{"formula": "gaseous OsI2", "case": "name: osmium diiodide", "xc": "PBE0-D3(BJ)//ωB97X-D3(BJ)", "remark": "not checked against measurements", "vertical ionisation energy (VIE) [eV]": 8.41, "IP_ad [eV]": 8.38, "adiabatic electron affinity [eV]": 2.82}
{"formula": "gaseous GeH2I2", "case": "name: diiodogermane", "xc": "B2GP-PLYP-D3(BJ)//ωB97X-D3(BJ)", "vertical ionisation energy (VIE) [eV]": 9.34}
{"formula": "gaseous MoCpBr", "case": "name: bromo(cyclopentadienyl)molybdenum", "xc": "B2GP-PLYP-D3(BJ)//ωB97X-D3(BJ)", "remark": "not checked against measurements", "vertical ionisation energy (VIE) [eV]": 6.74, "IP_ad [eV]": 6.54, "E(neutral) − E(anion) with both at the neutral equilibrium geometry [eV]": 1.01, "adiabatic electron affinity [eV]": 1.06, "vertical detachment energy (VDE) of the anion [eV]": 1.04}
{"formula": "gaseous AsCl3", "case": "name: arsenic trichloride", "xc": "CCSD(T)//ωB97X-D3(BJ)", "vertical ionisation energy (VIE) [eV]": 10.79}
{"formula": "gaseous ZrCl3(Me-amd)", "case": "name: trichloro(N,N'-dimethylacetamidinato)zirconium", "xc": "r²SCAN-D4//ωB97X-D3(BJ)", "remark": "not checked against measurements", "vertical ionisation energy (VIE) [eV]": 8.38, "IP_ad [eV]": 7.98, "E(neutral) − E(anion) with both at the neutral equilibrium geometry [eV]": 0.51, "adiabatic electron affinity [eV]": 0.81, "vertical detachment energy (VDE) of the anion [eV]": 1.07}
{"formula": "gaseous GaMe(OEt)", "case": "name: ethoxo(methyl)gallium", "xc": "CCSD(T)//ωB97X-D3(BJ)", "remark": "not checked against measurements", "vertical ionisation energy (VIE) [eV]": 7.50, "IP_ad [eV]": 6.44, "E(neutral) − E(anion) with both at the neutral equilibrium geometry [eV]": 1.10, "adiabatic electron affinity [eV]": 1.52, "vertical detachment energy (VDE) of the anion [eV]": 1.82}
{"formula": "gaseous WS2", "case": "name: tungsten disulfide", "xc": "B2GP-PLYP-D3(BJ)//ωB97X-D3(BJ)", "remark": "not checked against measurements; a ground state's spin is unsure; spin-contaminated", "vertical ionisation energy (VIE) [eV]": 8.37, "IP_ad [eV]": 8.01}
{"formula": "gaseous α-terpinene", "case": "name: 1-isopropyl-4-methyl-1,3-cyclohexadiene", "xc": "PBE0-D3(BJ)//ωB97X-D3(BJ)", "vertical ionisation energy (VIE) [eV]": 7.40, "IP_ad [eV]": 7.11}
{"formula": "gaseous Ta(NtBu)(NEtMe)", "case": "name: (tert-butylimido)(ethylmethylamido)tantalum", "xc": "PBE0-D3(BJ)//ωB97X-D3(BJ)", "remark": "not checked against measurements", "vertical ionisation energy (VIE) [eV]": 5.92, "AIE (cation rearranges) [eV]": 5.62, "E(neutral) − E(anion) with both at the neutral equilibrium geometry [eV]": 0.38, "adiabatic electron affinity [eV]": 0.60, "vertical detachment energy (VDE) of the anion [eV]": 1.01}
{"formula": "gaseous MnBr(CO)4", "case": "name: bromotetracarbonylmanganese", "xc": "r²SCAN-D4//ωB97X-D3(BJ)", "remark": "not checked against measurements; the double hybrid and the other functionals disagree", "vertical ionisation energy (VIE) [eV]": 8.87}
{"formula": "gaseous TaOF", "case": "name: fluorooxotantalum", "xc": "r²SCAN-D4//ωB97X-D3(BJ)", "remark": "not checked against measurements", "vertical ionisation energy (VIE) [eV]": 8.21, "IP_ad [eV]": 8.09, "E(neutral) − E(anion) with both at the neutral equilibrium geometry [eV]": 1.40, "adiabatic electron affinity [eV]": 1.56}
{"formula": "gaseous AlMe2(OSiH3)", "case": "name: dimethyl(siloxo)aluminium", "xc": "PBE0-D3(BJ)//ωB97X-D3(BJ)", "remark": "not checked against measurements", "vertical ionisation energy (VIE) [eV]": 9.56, "IP_ad [eV]": 9.02, "adiabatic electron affinity [eV]": 0.21, "vertical detachment energy (VDE) of the anion [eV]": 1.08}
{"formula": "gaseous RhS2", "case": "name: rhodium disulfide", "xc": "ωB97M-V//ωB97X-D3(BJ)", "remark": "not checked against measurements; a ground state's spin is unsure; a species has a lower, rearranged form; spin-contaminated; lacks the spin-orbit correction", "vertical ionisation energy (VIE) [eV]": 8.94, "adiabatic electron affinity [eV]": 2.92}
{"formula": "gaseous AsH2(NHtBu)", "case": "name: (tert-butylamino)arsine", "xc": "r²SCAN-D4//ωB97X-D3(BJ)", "remark": "not checked against measurements", "vertical ionisation energy (VIE) [eV]": 8.45}
{"formula": "gaseous Si(NMe2)3(OiPr)", "case": "name: tris(dimethylamino)(isopropoxy)silane", "xc": "B2GP-PLYP-D3(BJ)//ωB97X-D3(BJ)", "remark": "not checked against measurements", "vertical ionisation energy (VIE) [eV]": 7.89, "IP_ad [eV]": 7.13}
{"formula": "gaseous EtCpH", "case": "name: 1-ethylcyclopentadiene", "xc": "r²SCAN-D4//ωB97X-D3(BJ)", "remark": "this method's mean absolute error is over its lab check's limit", "vertical ionisation energy (VIE) [eV]": 7.84}
{"formula": "gaseous ZnEt(NEt2)", "case": "name: (diethylamido)(ethyl)zinc", "xc": "r²SCAN-D4//ωB97X-D3(BJ)", "remark": "not checked against measurements", "vertical ionisation energy (VIE) [eV]": 7.13, "IP_ad [eV]": 6.93}
{"formula": "gaseous SeF5", "case": "name: selenium pentafluoride", "xc": "CCSD(T)//ωB97X-D3(BJ)", "remark": "not checked against measurements", "vertical ionisation energy (VIE) [eV]": 12.09, "IP_ad [eV]": 10.57, "E(neutral) − E(anion) with both at the neutral equilibrium geometry [eV]": 4.05, "vertical detachment energy (VDE) of the anion [eV]": 6.07}
{"formula": "gaseous InBr", "case": "name: indium monobromide", "xc": "PBE0-D3(BJ)//ωB97X-D3(BJ)", "remark": "not checked against measurements", "vertical ionisation energy (VIE) [eV]": 9.15, "IP_ad [eV]": 9.14, "E(neutral) − E(anion) with both at the neutral equilibrium geometry [eV]": 0.48, "adiabatic electron affinity [eV]": 0.60, "vertical detachment energy (VDE) of the anion [eV]": 0.65}
{"formula": "gaseous CrOBr3", "case": "name: tribromooxochromium", "xc": "PBE0-D3(BJ)//ωB97X-D3(BJ)", "remark": "not checked against measurements; the double hybrid and the other functionals disagree", "vertical ionisation energy (VIE) [eV]": 9.81, "vertical detachment energy (VDE) of the anion [eV]": 4.64}
{"formula": "gaseous Me2C=CH2", "case": "name: isobutene", "xc": "r²SCAN-D4//ωB97X-D3(BJ)", "remark": "this method's mean absolute error is over its lab check's limit", "vertical ionisation energy (VIE) [eV]": 9.13}
{"formula": "gaseous ZnClBr", "case": "name: bromochlorozinc", "xc": "B2GP-PLYP-D3(BJ)//ωB97X-D3(BJ)", "vertical ionisation energy (VIE) [eV]": 11.06}
{"formula": "gaseous C2F5COF", "case": "name: pentafluoropropionyl fluoride", "xc": "ωB97M-V//ωB97X-D3(BJ)", "vertical ionisation energy (VIE) [eV]": 12.69, "IP_ad [eV]": 12.02, "adiabatic electron affinity [eV]": 0.66}
{"formula": "gaseous Hf(MeCp)2Me(OMe)", "case": "name: methoxo(methyl)bis(methylcyclopentadienyl)hafnium", "xc": "PBE0-D3(BJ)//ωB97X-D3(BJ)", "remark": "not checked against measurements", "vertical ionisation energy (VIE) [eV]": 7.68, "IP_ad [eV]": 7.37}
{"formula": "gaseous TeCl4", "case": "name: tellurium tetrachloride", "xc": "CCSD(T)//ωB97X-D3(BJ)", "remark": "not checked against measurements", "vertical ionisation energy (VIE) [eV]": 10.36, "IP_ad [eV]": 9.99, "E(neutral) − E(anion) with both at the neutral equilibrium geometry [eV]": 1.72, "vertical detachment energy (VDE) of the anion [eV]": 4.37}
{"formula": "gaseous CHBrI2", "case": "name: bromodiiodomethane", "xc": "CCSD(T)//ωB97X-D3(BJ)", "vertical ionisation energy (VIE) [eV]": 9.32}
{"formula": "gaseous SiCpCl2", "case": "name: dichloro(cyclopentadienyl)silicon", "xc": "CCSD(T)//ωB97X-D3(BJ)", "remark": "not checked against measurements", "vertical ionisation energy (VIE) [eV]": 8.41, "IP_ad [eV]": 6.50, "E(neutral) − E(anion) with both at the neutral equilibrium geometry [eV]": 1.61, "adiabatic electron affinity [eV]": 2.64, "vertical detachment energy (VDE) of the anion [eV]": 3.48}
{"formula": "gaseous ZrOF", "case": "name: fluorooxozirconium", "xc": "CCSD(T)//ωB97X-D3(BJ)", "remark": "not checked against measurements", "vertical ionisation energy (VIE) [eV]": 7.20, "IP_ad [eV]": 7.16, "E(neutral) − E(anion) with both at the neutral equilibrium geometry [eV]": 1.64, "adiabatic electron affinity [eV]": 1.70, "vertical detachment energy (VDE) of the anion [eV]": 1.72}
{"formula": "gaseous VS2", "case": "name: vanadium disulfide", "xc": "CCSD(T)//ωB97X-D3(BJ)", "remark": "not checked against measurements; spin-contaminated", "vertical ionisation energy (VIE) [eV]": 8.89, "E(neutral) − E(anion) with both at the neutral equilibrium geometry [eV]": 2.17, "adiabatic electron affinity [eV]": 2.44}
{"formula": "gaseous GeH2(SMe2)", "case": "name: (dimethyl sulfide)dihydridogermanium", "xc": "r²SCAN-D4//ωB97X-D3(BJ)", "remark": "not checked against measurements", "vertical ionisation energy (VIE) [eV]": 7.78, "IP_ad [eV]": 7.12, "adiabatic electron affinity (anion is a weakly bound complex of fragments) [eV]": 0.44, "anion vertical detachment energy (anion consists of loosely bound fragments) [eV]": 1.59}
{"formula": "gaseous TiCl3(OMe)", "case": "name: trichloro(methoxo)titanium", "xc": "r²SCAN-D4//ωB97X-D3(BJ)", "remark": "not checked against measurements", "vertical ionisation energy (VIE) [eV]": 10.51, "IP_ad [eV]": 10.50, "E(neutral) − E(anion) with both at the neutral equilibrium geometry [eV]": 1.06, "adiabatic electron affinity [eV]": 1.81, "vertical detachment energy (VDE) of the anion [eV]": 2.27}
{"formula": "gaseous TiH3(SH)", "case": "name: trihydrido(sulfanyl)titanium", "xc": "r²SCAN-D4//ωB97X-D3(BJ)", "remark": "not checked against measurements", "vertical ionisation energy (VIE) [eV]": 10.35, "AIE (cation rearranges) [eV]": 7.62, "E(neutral) − E(anion) with both at the neutral equilibrium geometry [eV]": 1.25, "adiabatic electron affinity [eV]": 1.72, "vertical detachment energy (VDE) of the anion [eV]": 1.92}